Simulation summary

r2SCAN predicts that SrNaB5O9 in P2_1/c, monoclinic has an average QTAIM charge of Na of 0.90 e, an average QTAIM charge of Sr of 1.69 e, an average QTAIM charge of B of 2.43 e and an average QTAIM charge of O of -1.64 e. r2SCAN gives FeNbHf2 in P4/mmm, tetragonal an average QTAIM charge of Hf of 0.98 e, an average QTAIM charge of Nb of -0.59 e and an average QTAIM charge of Fe of -1.38 e. r2SCAN gives AuKF6 in R-3m, rhombohedral an average QTAIM charge of K of 0.93 e, an average QTAIM charge of Au of 2.21 e and an average QTAIM charge of F of -0.52 e. r2SCAN gives ZnMg2Sc in Cmcm, orthorhombic an average QTAIM charge of Sc of 1.24 e and an average QTAIM charge of Zn of -2.92 e. r²SCAN+rVV10 gives MnTe2 in R-3m, rhombohedral an average QTAIM charge of Mn of 0.85 e and an average QTAIM charge of Te of -0.43 e. r2SCAN predicts that SrBaGe4 in Immm, orthorhombic has an average QTAIM charge of Ba of 1.23 e, an average QTAIM charge of Sr of 1.39 e and an average QTAIM charge of Ge of -0.65 e. r2SCAN gives Zr-umbite (K2ZrSi3O9·H2O) an average QTAIM charge of K of 0.89 e, an average QTAIM charge of Zr of 2.76 e, an average QTAIM charge of H of 0.62 e, an average QTAIM charge of Si of 3.33 e and an average QTAIM charge of O of -1.58 e. r2SCAN predicts that AuAgS2 in P2_1/c, monoclinic has an average QTAIM charge of Ag of 0.46 e, an average QTAIM charge of Au of 0.41 e and an average QTAIM charge of S of -0.43 e. r2SCAN predicts that InPdRhLi in F-43m, cubic has an average QTAIM charge of Li of 0.85 e, an average QTAIM charge of Rh of -0.73 e, an average QTAIM charge of Pd of -0.68 e and an average QTAIM charge of In of 0.56 e. r²SCAN+U gives VSc3Na4O8 in R-3m, rhombohedral an average QTAIM charge of Na of 0.86 e, an average QTAIM charge of Sc of 2.05 e, an average QTAIM charge of V of 1.91 e and an average QTAIM charge of O of -1.44 e. r²SCAN+U gives KFe2P2O8 in P2_1/c, monoclinic an average QTAIM charge of K of 0.89 e, an average QTAIM charge of Fe of 1.78 e, an average QTAIM charge of P of 3.88 e and an average QTAIM charge of O of -1.52 e. r2SCAN gives La5Y3 in Cmmm an average QTAIM charge of La of -0.05 e and an average QTAIM charge of Y of 0.08 e. r2SCAN predicts that GaKSi3O8 feldspar in P-1, triclinic has an average QTAIM charge of K of 0.90 e, an average QTAIM charge of Ga of 2.03 e, an average QTAIM charge of Si of 3.35 e and an average QTAIM charge of O of -1.62 e. r2SCAN predicts that La5B3O13 in P6_3/m, hexagonal has an average QTAIM charge of La of 2.20 e, an average QTAIM charge of B of 2.42 e and an average QTAIM charge of O of -1.40 e. r²SCAN+U gives VNa2Cl6 in P2_1/c, monoclinic an average QTAIM charge of Na of 0.90 e, an average QTAIM charge of V of 1.95 e and an average QTAIM charge of Cl of -0.62 e. r2SCAN gives BiZn2Pd5Ca2 in P4/mbm, tetragonal an average QTAIM charge of Ca of 1.40 e, an average QTAIM charge of Pd of -0.65 e, an average QTAIM charge of Zn of 0.18 e and an average QTAIM charge of Bi of 0.07 e. r2SCAN predicts that ZrRuAu2 in P4/mmm has an average QTAIM charge of Zr of 1.77 e, an average QTAIM charge of Ru of -0.45 e and an average QTAIM charge of Au of -0.66 e. r2SCAN predicts that TiVW2 in Immm has an average QTAIM charge of Ti of 1.16 e, an average QTAIM charge of V of 0.47 e and an average QTAIM charge of W of -0.82 e. r2SCAN gives Al2Zn2Au5 in C2/m, monoclinic an average QTAIM charge of Au of -1.00 e, an average QTAIM charge of Zn of 0.60 e and an average QTAIM charge of Al of 1.91 e. r2SCAN predicts that Pt7TiSi2 in I4/mmm, tetragonal has an average QTAIM charge of Ti of 1.73 e, an average QTAIM charge of Pt of -0.70 e and an average QTAIM charge of Si of 1.60 e. r2SCAN gives rock-salt YAs in Fm-3m an average QTAIM charge of Y of 1.83 e and an average QTAIM charge of As of -1.83 e. r2SCAN predicts that Ag6OsF12 in R-3 has an average QTAIM charge of Ag of 0.90 e, an average QTAIM charge of Os of 2.66 e and an average QTAIM charge of F of -0.67 e. r2SCAN predicts that HfCs2Te3O12 in R-3m, rhombohedral has an average QTAIM charge of Cs of 0.91 e, an average QTAIM charge of Hf of 2.77 e, an average QTAIM charge of Te of 3.52 e and an average QTAIM charge of O of -1.26 e. r²SCAN+rVV10 gives C8H7BF4O2Si in P-1, triclinic an average QTAIM charge of H of 0.13 e, an average QTAIM charge of Si of 3.02 e, an average QTAIM charge of B of 2.31 e, an average QTAIM charge of C of -0.06 e, an average QTAIM charge of O of -1.54 e and an average QTAIM charge of F of -0.67 e. r2SCAN gives In3AgMg2 in Pmm2, orthorhombic an average QTAIM charge of Mg of 1.46 e, an average QTAIM charge of Ag of -1.03 e and an average QTAIM charge of In of -0.63 e. r2SCAN gives Ni5Pr2B4 in C2/m, monoclinic an average QTAIM charge of Pr of 1.55 e, an average QTAIM charge of Ni of -0.22 e and an average QTAIM charge of B of -0.50 e. r2SCAN gives PuRhHg in Cmcm an average QTAIM charge of Pu of 1.32 e, an average QTAIM charge of Rh of -0.95 e and an average QTAIM charge of Hg of -0.37 e. r²SCAN+U predicts that MnRhTiO6 in P-31c has an average QTAIM charge of Mn of 2.05 e, an average QTAIM charge of Rh of 1.62 e, an average QTAIM charge of Ti of 2.35 e and an average QTAIM charge of O of -1.00 e. r²SCAN+rVV10 predicts that Bi3SnK5 in P2_1/c, monoclinic has an average QTAIM charge of K of 0.73 e, an average QTAIM charge of Sn of 0.14 e and an average QTAIM charge of Bi of -1.27 e. r2SCAN predicts that RbIO2F2 in Pca21 has an average QTAIM charge of Rb of 0.92 e, an average QTAIM charge of I of 2.82 e, an average QTAIM charge of O of -1.14 e and an average QTAIM charge of F of -0.73 e. r2SCAN gives Pd3ZrSc2 in Cmmm, orthorhombic an average QTAIM charge of Sc of 1.60 e, an average QTAIM charge of Zr of 1.57 e and an average QTAIM charge of Pd of -1.59 e. r2SCAN gives TlKCs2F6 in C2/m, monoclinic an average QTAIM charge of Cs of 0.92 e, an average QTAIM charge of K of 0.89 e, an average QTAIM charge of Tl of 1.90 e and an average QTAIM charge of F of -0.77 e.